First-principles data

(2×2)-O_fcc/Ir(111) at θ_O = 0.25, C atom (in CH3; bonded to 3 H, and to O of the surface) of reacted AlMe2(OiPr) (split into C4H10AlO (on Ir and O) and CH3 (on O)), coverage 0.98 per nm²
functional: PBEsol ΔSCF on r2SCAN+rVV10 geometries
remark: not checked against measurements; other products may be lower
C 1s XPS chemical shift from C bound to 3 H and one Al in gas-phase (CH3)2AlOCH(CH3)2, with the work function of the surface before adsorption added: 1.52 eV

α-cristobalite SiO2(101) surface with 4.9 single silanol groups per nm², O atom (in Cl3H2HfO3Zr; bonded to H and Hf; accepting an H bond from O) of the adsorbed product of the step Hf-O-H* + ZrCl4 → Hf-O-ZrCl3* + HCl (earlier: HfCl4 binds at O-H and loses Cl as HCl, then H2O replaces the grafted group's Cl with OH, releasing HCl (three times)), coverage 0.61 per nm²
functional: r2SCAN ΔSCF on r2SCAN+rVV10 geometries
remark: not checked against measurements; the product may have lower forms
O 1s CLS relative to O coordinated to 2 H in an isolated H2O molecule: -1.71 eV
O 1s CLS in the initial-state approximation, relative to O bonded to 2 H in an isolated H2O molecule: 0.87 eV
O 1s BE shift due to final-state effects, referenced to O with 2 bonded H neighbors in H2O vapor: -2.58 eV

Si3N4/GaN (polar faces), N atom (bonded to 2 Si at 1.75 to 1.78 Å and 1 Ga at 1.98 Å; 2.7 Å from the defect's centre; 1.3 Å into the amorphous Si3N4 from the interface at the Ga face (0001) of GaN) at an N vacancy (charge -1; 1.5 Å into the amorphous Si3N4 from the interface at the Ga face (0001) of GaN) in a stack
functional: PBEsol ΔSCF on HSE06 geometries
remark: atoms' shifts narrowly missed their lab check; one small model of the interface; a bond of the stack has broken; includes this model's interface dipole
ΔBE(N 1s) vs. the interior average of defect-free GaN: -0.71 eV
initial-state (IS) core-level shift ΔEIS of N 1s, with the mean binding energy inside the defect-free GaN taken as zero: -1.06 eV
N 1s CLS, final-state term (zero at the mean line inside defect-free GaN): 0.35 eV

gas-phase reaction BiH2(NEt2) → BiH2(NHEt) + C2H4
functional: transition-state theory on CCSD(T)//PBE0-D3(BJ)
remark: not checked against measurements
log10 of the high-pressure-limit rate constant in s⁻¹ at 200 °C: -13.5
log10 of the high-pressure-limit rate constant in s⁻¹ at 300 °C: -8.8
log10 of the high-pressure-limit rate constant in s⁻¹ at 400 °C: -5.4